Simulation summary

- the gas-phase reaction SH2 → SH + H: a collision-limit estimate on PBE0-D3(BJ) (remark: not checked against measurements) log10 k_∞ (s⁻¹), upper bound, 200 °C -24.8, log10 k_∞ (s⁻¹), upper bound, 300 °C -17.6, log10 k_∞ (s⁻¹), upper bound, 400 °C -12.6
- gas-phase reaction [IrCl(CO)2]2 → 2 IrCl(CO)2: a collision-limit estimate on PBE0-D3(BJ) (remark: not checked against measurements) log10 k_∞ (s⁻¹), upper bound, 200 °C -4.2, log10 k_∞ (s⁻¹), upper bound, 300 °C 0.1, log10 k_∞ (s⁻¹), upper bound, 400 °C 3.0